First-principles data

Compound  System  Theory  Remark  Result
decomposition CoH* ⟶ Co* + H* over Al/Co-terminated CoAl(110)  -  harmonic transition-state theory on rev-vdW-DF2  this method missed its lab check on barriers; the program warned about an electronic state  lg(k$_{rev}$/s⁻¹) at 300 °C, site-normalised, unit coverages 9.5
the reaction SiH3OH* → SiH2OH* + H* on Ru(0001)  -  harmonic transition-state theory on r2SCAN+rVV10//rev-vdW-DF2  the same calculation in rev-vdW-DF2 missed its lab check on barriers; a bond is so stretched that an adsorbate may be little more than its pieces; it probably has a faster way to split; no saddle was found on the path; a reactant or product has no intact minimum  lg(k$_{rev}$/s⁻¹) at 300 °C, site-normalised, unit coverages 7.3
the reaction H2* → 2 H* on Mo(110) precovered with 10.7 F per nm²  1.12 nm² cell  harmonic transition-state theory on RPBE//rev-vdW-DF2  the layer has a lower arrangement that the search missed  lg(k$_{rev}$/s⁻¹) at 300 °C, site-normalised, unit coverages 2.7; log10(s$_r$) at 300 °C, with s$_r$ the reactive sticking coefficient without blocking by the layer -4.0
bond scission of adsorbed AlHCl$_2$ that gives AlHCl* and Cl* on rhodium (111)  -  harmonic transition-state theory on rev-vdW-DF2  this method missed its lab check on barriers; a bond is so stretched that an adsorbate may be little more than its pieces  lg(k$_{rev}$/s⁻¹) at 300 °C, site-normalised, unit coverages 9.4
splitting of AlH(CH$_3$)$_2$* into AlH(CH$_3$)* and CH$_3$* on the aluminum-terminated (001) face of theta-CuAl$_2$ already bearing 2.2 acetylacetonate groups per square nanometer  1.83 nm² cell, acac: acetylacetonate  harmonic transition-state theory on RPBE//rev-vdW-DF2  the surface itself rearranges; the layer rearranges into a higher form than its reference, and a lower one may exist; the layer has a lower arrangement that the search missed; counts from the reactant's rearranged layer  lg(k$_{rev}$/s⁻¹) at 300 °C, site-normalised, unit coverages 13.1
the reaction SiH3SiH2SiH2* → SiH2SiH2* + SiH3* on Si-terminated TiSi(210) (axes b < c < a)  -  harmonic transition-state theory on RPBE//rev-vdW-DF2  -  lg(k$_{rev}$/s⁻¹) at 300 °C, site-normalised, unit coverages 5.9
the reaction MoO2Cl2* → MoO2Cl* + Cl* on Si-terminated tetragonal MoSi2(112)  -  harmonic transition-state theory on rev-vdW-DF2  this method missed its lab check on barriers; the surface itself rearranges  lg(k$_{rev}$/s⁻¹) at 300 °C, site-normalised, unit coverages 1.4
the reaction AlHCl2* → AlCl2* + H* on Ir(111)  -  harmonic transition-state theory on optB88-vdW//rev-vdW-DF2  the same calculation in rev-vdW-DF2 missed its lab check on barriers  lg(k$_{rev}$/s⁻¹) at 300 °C, site-normalised, unit coverages 12.2; log10 of the reactive sticking coefficient at 300 °C 0.0
Si$_2$H$_6$* → SiH$_3$SiH$_2$* + H* on Si-terminated C54-TiSi$_2$(111) with 8.8 Br/nm² preadsorbed  simulation cell of 1.36 nm² in the surface plane  harmonic transition-state theory on optB88-vdW//rev-vdW-DF2  the same calculation in rev-vdW-DF2 missed its lab check on clean surfaces' barriers; the surface itself rearranges; the layer rearranges into a higher form than its reference, and a lower one may exist; an adsorbed state may be short-lived; the layer has a lower arrangement that the search missed; the search may have missed a lower arrangement of the layer; may include a further rebuilding of the surface; the layer is metastable  lg(k$_{rev}$/s⁻¹) at 300 °C, site-normalised, unit coverages 3.8
dissociation of adsorbed SiH$_4$ into adsorbed SiH$_3$ and H on Co/Si-terminated CoSi(100) with 20.5 preadsorbed Co atoms per nm²  simulation cell of 1.17 nm² in the surface plane  harmonic transition-state theory on optB88-vdW//rev-vdW-DF2  the same calculation in rev-vdW-DF2 missed its lab check on clean surfaces' barriers; an adsorbed state may be short-lived; the barrier may be too low, as DFT didn't follow the whole path  lg(k$_{rev}$/s⁻¹) at 300 °C, site-normalised, unit coverages 4.9
*N$_2$H$_4$ + *F → *NH$_2$NH + *HF over Mo/N-terminated β-phase Mo$_2$N(001)  -  harmonic transition-state theory on optB88-vdW//rev-vdW-DF2  the same calculation in rev-vdW-DF2 missed its lab check on barriers  lg(k$_{rev}$/s⁻¹) at 300 °C, site-normalised, unit coverages 10.0
the reaction BN* → B* + N* on Si-terminated PtSi(011) (axes b < a < c)  -  harmonic transition-state theory on r2SCAN+rVV10//rev-vdW-DF2  the same calculation in rev-vdW-DF2 missed its lab check on barriers; the surface itself rearranges; a lower minimum than the products' lies just after the saddle; the barrier may be far too high, as the path may not begin at the reactant's lowest pose  lg(k$_{rev}$/s⁻¹) at 300 °C, site-normalised, unit coverages 7.4
reaction NbH3Cp2* + H* → NbH3(Cp)* + CpH* on Si-terminated NbSi2(10-12)  -  harmonic transition-state theory on RPBE//rev-vdW-DF2  the surface itself rearranges; the saddle is only one stage's, and another may be higher; the barrier may be far too high, as the path may not begin at the reactant's lowest pose; DFT didn't follow the whole path  lg(k$_{rev}$/s⁻¹) at 300 °C, site-normalised, unit coverages -11.7
Zn(C$_2$H$_5$)$_2$(a) → Zn(C$_2$H$_5$)(a) + C$_2$H$_5$(a) on the cobalt (0001) surface  -  harmonic transition-state theory on r2SCAN+rVV10//rev-vdW-DF2  the same calculation in rev-vdW-DF2 missed its lab check on barriers; it probably has a faster way to split; no saddle, as the path falls straight to the products; a reactant or product has no intact minimum  lg(k$_{rev}$/s⁻¹) at 300 °C, site-normalised, unit coverages 5.3
the reaction Al(C2H5)2* + Ti(CH3)Cl3* → Al(C2H5)2Cl* + Ti(CH3)Cl2* on Al-terminated γ-TiAl(110)  -  harmonic transition-state theory on optB88-vdW//rev-vdW-DF2  the same calculation in rev-vdW-DF2 missed its lab check on barriers; a reactant or product has no intact minimum  lg(k$_{rev}$/s⁻¹) at 300 °C, site-normalised, unit coverages 9.5
H$_2$* + F* → HF* + H* on the aluminum-terminated (100) surface of RuAl  -  harmonic transition-state theory on r2SCAN+rVV10//rev-vdW-DF2  the same calculation in rev-vdW-DF2 missed its lab check on barriers; a lower minimum than the products' lies just after the saddle  lg(k$_{rev}$/s⁻¹) at 300 °C, site-normalised, unit coverages 13.1